aqueous cleavage of the Si-Si bond of SiH-Si at a corner of a ten-atom cage cut from silicon and capped with H, as on a (111) face (a cluster model of silicon) by F⁻ with NH4⁺, 3 additional explicit water molecules, 1 M preassociated etchant, direct pathway without adduct formation | PBE0-D3(BJ)/SMD//B3LYP-D4 (remark: this method missed its lab check; no saddle was found, so a constrained structure stands in for it) | free energy of activation for step 1 (Si-Si bond rupture with Si-F bond formation) relative to the separate reactants at 25 °C 122.0 kJ/mol
aqueous SiF3-OSiH3 + H3PO4 reaction (Si–O cleavage, SiO2 cluster model), +1 explicit H2O, [etchant] = 1 M, associative route | PBE0-D3(BJ)/SMD//B3LYP-D4 (remark: this method missed its lab check; in ωB97M-V/SMD it lies below a neighboring minimum, so is no barrier from that side) | activation free energy from the separated reactants to the first transition state (Si–O bond formation) at 25 °C 25.8 kJ/mol | TS3 free energy referenced to the free reactants (H transfer, 25 °C) 35.0 kJ/mol
aqueous Ge(OGeH3)(OH)2-OGeH3 + H3PO4 reaction (Ge–O cleavage, GeO2 cluster model), 1 M etchant, 3 more waters treated explicitly, associative channel | ωB97M-V/SMD//B3LYP-D4 (remark: this method missed its lab check; in ωB97M-V/SMD it lies below a neighboring minimum, so is no barrier from that side) | Gibbs energy of activation for TS1 measured from the separated reactants (Ge-O formation and H transfer, 25 °C) 24.0 kJ/mol
aqueous H2O2 with HCl oxidizing the Ge-Ge bond of the germanium model cluster GeH(GeH3)(OH)-GeH3, 3 extra waters included explicitly, relative to the preassociated etchant at 1 M, multistep oxidation path | ωB97M-V/C-PCM//B3LYP-D4 (remark: this method missed its lab check; no saddle was found, so a constrained structure stands in for it) | activation free energy from the separated reactants to the first transition state (Ge–O bond formation) at 25 °C 16.1 kJ/mol
the aqueous cleavage of the Si-O bond of SiH2(GeH3)-OH (a cluster model of SiGe) by water (helped by H3PO4), 3 further explicit waters, etchant at 1 mol/L, associative path | PBE0-D3(BJ)/SMD//B3LYP-D4 (remark: this method missed its lab check; in ωB97M-V/SMD it lies below a neighboring minimum, so is no barrier from that side) | Gibbs energy of activation for TS1 measured from the separated reactants (Si-O formation and H transfer, 25 °C) 43.4 kJ/mol | Gibbs free energy ΔG at 25 °C of the second transition state, in which the Si–O bond breaks and H is transferred, referenced to infinitely separated reactants 52.6 kJ/mol
Si-N cleavage reaction in silicon nitride wet etching by aqueous OH⁻ (model cluster SiF3-N(SiH3)2), 1 M etchant, 6 more waters treated explicitly, associative channel | r2SCAN-D4/SMD//B3LYP-D4 (remark: this method missed its lab check; no saddle was found, so a constrained structure stands in for it) | free energy of TS1 with respect to the isolated reactants at 25 °C (Si–O formation with 2 H transfers) 31.7 kJ/mol
aqueous oxidation of the Si-Sb bond of SiH2(OH)-SbH2 (a cluster model of antimony-doped silicon) by H2O2 with F⁻, 3 extra waters included explicitly, relative to the preassociated etchant at 1 M, multistep oxidation path | LC-ωPBE-D3(BJ)/SMD//B3LYP-D4 (remark: this method missed its lab check) | Gibbs energy of activation for TS1 measured from the separated reactants (Si-O formation and H transfer, 25 °C) 46.7 kJ/mol | free energy of intermediate 1 (adduct) at 25 °C with respect to the separated reactants 49.1 kJ/mol | ΔG of the second intermediate vs. separated reactants (bond broken, new group bound to the center, 25 °C) 35.6 kJ/mol | Gibbs energy of the third transition state relative to the separated reactants (Sb-O forms, O-O breaks and 3 H transfers, 25 °C) 93.3 kJ/mol | free energy of the product complex with respect to the isolated reactants at 25 °C -404.1 kJ/mol
the aqueous cleavage of the Si-N bond of SiF3-NHSiH3 (a cluster model of silicon nitride) by water, 6 further explicit waters, in pure water, associative path | ωB97M-V/C-PCM//B3LYP-D4 (remark: this method missed its lab check; in ωB97M-V/SMD it lies below a neighboring minimum, so is no barrier from that side; the vibrations don't confirm a saddle) | Gibbs energy of activation for TS1 measured from the separated reactants (Si-O formation and H transfer, 25 °C) 31.9 kJ/mol
Si–H bond cleavage in the silicon cluster model Si(SiH3)F2-H by NH2O⁻ in aqueous solution, 1 M etchant, 3 more waters treated explicitly, associative channel | DLPNO-CCSD(T)/CBS//B3LYP-D4 plus ωB97M-V/SMD solvation (remark: this method missed its lab check; in ωB97M-V/SMD it lies below a neighboring minimum, so is no barrier from that side) | Gibbs energy of activation for TS1 measured from the separated reactants (Si-O formation and H transfer, 25 °C) 27.2 kJ/mol
aqueous-phase peracetic acid oxidation of the Ge-Si bond in a Ge(OH)3-SiH3 cluster representing SiGe, 3 extra explicit H2O, [etchant] = 1 M, multistep oxidation pathway | LC-ωPBE-D3(BJ)/SMD//B3LYP-D4 (remark: this method missed its lab check) | Gibbs energy of the first transition state relative to the separated reactants (Si-O forms, Ge-Si breaks and 3 H transfers, 25 °C) 70.2 kJ/mol | Gibbs energy of the reaction intermediate referenced to the infinitely separated reactants (after bond scission, with no group in its place, 25 °C) 37.8 kJ/mol | Gibbs energy of the second transition state relative to the separated reactants (Ge-O forms, O-O breaks and H transfer, 25 °C) 77.4 kJ/mol
the aqueous cleavage of the Si-Si bond of SiHF-Si on an edge of a ten-atom cage cut from silicon and capped with H, as on a (100) face (a cluster model of silicon) by HF with H3O⁺, 3 further explicit waters, etchant at 1 mol/L, its parts already together, associative path | PBE0-D3(BJ)/SMD//B3LYP-D4 (remark: this method missed its lab check; in ωB97M-V/SMD it lies below a neighboring minimum, so is no barrier from that side) | Gibbs energy of activation for TS1 measured from the separated reactants (Si-F formation and H transfer, 25 °C) 52.2 kJ/mol
Si-C bond cleavage of the SiF3-CH2OH cluster by F⁻ in aqueous solution (pristine or plasma-exposed low-k film model), 1 M etchant, 3 more waters treated explicitly, associative channel | ωB97M-V/SMD//B3LYP-D4 (remark: this method missed its lab check; no saddle was found, so a constrained structure stands in for it) | activation free energy from the separated reactants to the first transition state (Si–F bond formation) at 25 °C 27.8 kJ/mol
aqueous reaction of OH⁻ and N(CH3)4⁺ with Si(NHSiH3)F2-NHSiH3 (a model cluster for Si3N4) that breaks the Si–N bond, explicit solvation by 3 extra waters, 1 molar etchant in preassociated form, associative channel | ωB97M-V/C-PCM//B3LYP-D4 (remark: this method missed its lab check; in ωB97M-V/SMD it lies below a neighboring minimum, so is no barrier from that side; the vibrations don't confirm a saddle) | Gibbs energy of activation for TS1 measured from the separated reactants (Si-O formation and H transfer, 25 °C) 17.4 kJ/mol
the aqueous cleavage of the Si-N bond of SiF3-NHSiH3 (a cluster model of silicon nitride) by HF2⁻, 4 further explicit waters, etchant at 1 mol/L, associative path | PBE0-D3(BJ)/SMD//B3LYP-D4 (remark: this method missed its lab check; in ωB97M-V/SMD it lies below a neighboring minimum, so is no barrier from that side) | Gibbs energy of activation for TS1 measured from the separated reactants (Si-F formation and H transfer, 25 °C) 28.4 kJ/mol | Gibbs free energy of the second transition state (H transfer) relative to the separated reactants at 25 °C -3.4 kJ/mol | G_rel of the 3rd TS (Si-O bond-forming step, T = 25 °C, zero at separated reactants) -5.3 kJ/mol
acid hydrolysis of the In–P bond in the InP cluster model In(OH)2(H2O)-PH2 by aqueous H3O⁺, 3 extra explicit H2O, [etchant] = 1 M, hydrolysis pathway | DLPNO-CCSD(T)/CBS//B3LYP-D4 plus ωB97M-V/SMD solvation (remark: this method missed its lab check; includes the metal's uptake of water; the metal may hold too few waters) | relative Gibbs energy of transition state 1 with respect to the separated reactants, 3 H transfers, at 25 °C 58.4 kJ/mol | Gibbs free energy of the intermediate (bond intact, no new ligand other than water on the metal) relative to the separated reactants at 25 °C -6.6 kJ/mol | free energy of the product complex with respect to the isolated reactants at 25 °C -13.2 kJ/mol
H3PO4-mediated Si–O bond hydrolysis in SiF3–OSi(OH)F2 (SiO2 cluster model) in water, 1 M etchant, 3 more waters treated explicitly, associative channel | r2SCAN-D4/SMD//B3LYP-D4 (remark: this method missed its lab check; no saddle was found, so a constrained structure stands in for it) | activation free energy from the separated reactants to the first transition state (Si–O bond formation) at 25 °C 10.4 kJ/mol